DFT results

DFT-LDA gives MnCo2Al3 (space group P4/mmm) a density of states within about 0.4 eV of the Fermi level of 0.576 states/eV per atom, a spin polarisation near the Fermi level of -25.83 % and a largest spin moment on one atom of 1.807 μB.